| Crystal | Space group | Theory | net magnetization [μB per atom] |
|---|---|---|---|
| Fe3Co3Pt2Ni2 | P4mm | r2SCAN meta-GGA | 1.7 |